{"compound": "a single H adatom on bare β-Si3N4(0001)", "method": "transition-state theory on r2SCAN+rVV10", "remark": "this method missed its lab check on barriers; the surface is metastable, as it has a lower form", "rate per path of hopping in the easiest direction (25 °C) [s⁻¹]": 1.2e-23, "rate per path of hopping in the easiest direction (100 °C) [s⁻¹]": 2.2e-16, "rate per path of hopping in the easiest direction (250 °C) [s⁻¹]": 4.3e-08, "rate per path of hopping in the easiest direction (400 °C) [s⁻¹]": 0.0018}
{"compound": "Pt_1 on Pd(111)", "method": "transition-state theory on r2SCAN+rVV10 with PBEsol's prefactor", "remark": "this method missed its lab check on barriers; the slab's magnetism may be an artefact; only a scale, as the barrier is under 3 kT", "rate per path of hopping in the easiest direction (400 °C) [s⁻¹]": 1.3e+11}
{"compound": "a single Pd adatom on graphene", "method": "transition-state theory on r2SCAN+rVV10", "remark": "this method missed its lab check on barriers; only a scale, as the barrier is under 3 kT", "rate per path of hopping in the easiest direction (25 °C) [s⁻¹]": 4.7e+11, "rate per path of hopping in the easiest direction (100 °C) [s⁻¹]": 6.2e+11, "rate per path of hopping in the easiest direction (250 °C) [s⁻¹]": 8.6e+11, "rate per path of hopping in the easiest direction (400 °C) [s⁻¹]": 1e+12}
{"compound": "a single Pd adatom on Ta(110)", "method": "transition-state theory on PBEsol with r2SCAN+rVV10's prefactor", "remark": "the same calculation in r2SCAN+rVV10 missed its lab check on barriers", "rate per path of hopping in the easiest direction (25 °C) [s⁻¹]": 1400, "rate per path of hopping in the easiest direction (100 °C) [s⁻¹]": 92000, "rate per path of hopping in the easiest direction (250 °C) [s⁻¹]": 1.1e+07, "rate per path of hopping in the easiest direction (400 °C) [s⁻¹]": 1.5e+08}
{"compound": "single W adatom on one pseudomorphic layer of Pd grown on Ru(0001)", "method": "transition-state theory on r2SCAN+rVV10", "remark": "not checked against measurements; functionals disagree on its spin; the added element's arrangement is assumed; only a scale, as the barrier is under 3 kT", "rate per path of hopping in the easiest direction (400 °C) [s⁻¹]": 1.2e+11}
{"compound": "single ruthenium adatom on Mo(110) whose surface layer is a quarter Pt", "method": "transition-state theory on r2SCAN+rVV10", "remark": "not checked against measurements; the added element's arrangement is assumed", "rate per path of hopping in the easiest direction (25 °C) [s⁻¹]": 2.8e-05, "rate per path of hopping in the easiest direction (100 °C) [s⁻¹]": 0.064, "rate per path of hopping in the easiest direction (250 °C) [s⁻¹]": 430, "rate per path of hopping in the easiest direction (400 °C) [s⁻¹]": 57000}
{"compound": "C_1 on Co(0001)", "method": "transition-state theory on r2SCAN+rVV10 with RPBE's prefactor", "remark": "this method missed its lab check on barriers; only a scale, as the barrier is under 3 kT", "rate per path of hopping in the easiest direction (400 °C) [s⁻¹]": 7.7e+11}
{"compound": "a single Rh adatom on bare InAs(110)", "method": "transition-state theory on rev-vdW-DF2 with r2SCAN+rVV10's prefactor", "remark": "the same calculation in r2SCAN+rVV10 missed its lab check on barriers; the adatom is metastable, as it's lower once it enters or rearranges the surface; it lies within the top layers, so is no ordinary adatom", "rate per path of hopping in the easiest direction (25 °C) [s⁻¹]": 190, "rate per path of hopping in the easiest direction (100 °C) [s⁻¹]": 20000, "rate per path of hopping in the easiest direction (250 °C) [s⁻¹]": 3.8e+06, "rate per path of hopping in the easiest direction (400 °C) [s⁻¹]": 7.1e+07}
{"compound": "isolated Cu adatom on Cu(111) with 0.25 ML of Pt substituted into the surface layer", "method": "transition-state theory on PBEsol with r2SCAN+rVV10's prefactor", "remark": "not checked against measurements; the added element's arrangement is assumed", "rate per path of hopping in the easiest direction (25 °C) [s⁻¹]": 2.9e+10, "rate per path of hopping in the easiest direction (100 °C) [s⁻¹]": 7e+10}
{"compound": "a single Mo adatom on Rh(110)", "method": "transition-state theory on r2SCAN+rVV10 with PBEsol's prefactor", "remark": "this method missed its lab check on barriers; the adatom is metastable, as it's lower once it enters or rearranges the surface; the slab's magnetism may be an artefact", "rate per path of hopping in the easiest direction (25 °C) [s⁻¹]": 1.8e+06, "rate per path of hopping in the easiest direction (100 °C) [s⁻¹]": 3e+07, "rate per path of hopping in the easiest direction (250 °C) [s⁻¹]": 7.2e+08, "rate per path of hopping in the easiest direction (400 °C) [s⁻¹]": 4.2e+09}
{"compound": "single Cu adatom on one pseudomorphic layer of Mo grown on W(110)", "method": "transition-state theory on RPBE with r2SCAN+rVV10's prefactor", "remark": "not checked against measurements; the added element's arrangement is assumed", "rate per path of hopping in the easiest direction (25 °C) [s⁻¹]": 4.2e+08, "rate per path of hopping in the easiest direction (100 °C) [s⁻¹]": 2e+09, "rate per path of hopping in the easiest direction (250 °C) [s⁻¹]": 1.1e+10, "rate per path of hopping in the easiest direction (400 °C) [s⁻¹]": 3e+10}
{"compound": "Mn_1 on Ir(111)", "method": "transition-state theory on RPBE with r2SCAN+rVV10's prefactor", "remark": "the same calculation in r2SCAN+rVV10 missed its lab check on barriers", "rate per path of hopping in the easiest direction (25 °C) [s⁻¹]": 2.5e+09, "rate per path of hopping in the easiest direction (100 °C) [s⁻¹]": 1e+10, "rate per path of hopping in the easiest direction (250 °C) [s⁻¹]": 4.8e+10, "rate per path of hopping in the easiest direction (400 °C) [s⁻¹]": 1.2e+11}
{"compound": "Cl_1 on Al(111)", "method": "transition-state theory on PBEsol with r2SCAN+rVV10's prefactor", "remark": "the same calculation in r2SCAN+rVV10 missed its lab check on barriers", "rate per path of hopping in the easiest direction (25 °C) [s⁻¹]": 3.6e+10, "rate per path of hopping in the easiest direction (100 °C) [s⁻¹]": 7.7e+10}
{"compound": "a single Cu adatom on monolayer h-BN", "method": "transition-state theory on rev-vdW-DF2 with r2SCAN+rVV10's prefactor", "remark": "the same calculation in r2SCAN+rVV10 missed its lab check on barriers; only a scale, as the barrier is under 3 kT", "rate per path of hopping in the easiest direction (100 °C) [s⁻¹]": 1.1e+11, "rate per path of hopping in the easiest direction (250 °C) [s⁻¹]": 2.5e+11, "rate per path of hopping in the easiest direction (400 °C) [s⁻¹]": 4e+11}
{"compound": "a single Au adatom on Si(100)-(2×1), with one H on each dimer atom", "method": "transition-state theory on r2SCAN+rVV10", "remark": "this method missed its lab check on barriers; the prefactor is assumed, and may be tenfold off", "rate per path of hopping in the easiest direction (25 °C) [s⁻¹]": 0.0027, "rate per path of hopping in the easiest direction (100 °C) [s⁻¹]": 4.1, "rate per path of hopping in the easiest direction (250 °C) [s⁻¹]": 19000, "rate per path of hopping in the easiest direction (400 °C) [s⁻¹]": 2.2e+06}
{"compound": "isolated Ru atom adsorbed on the basal plane of single-layer 1T-HfS2", "method": "transition-state theory on r2SCAN+rVV10", "remark": "this method missed its lab check on barriers; a lower route may have been missed", "rate per path of hopping in the easiest direction (25 °C) [s⁻¹]": 2.7e-10, "rate per path of hopping in the easiest direction (100 °C) [s⁻¹]": 7.8e-06, "rate per path of hopping in the easiest direction (250 °C) [s⁻¹]": 0.95, "rate per path of hopping in the easiest direction (400 °C) [s⁻¹]": 630}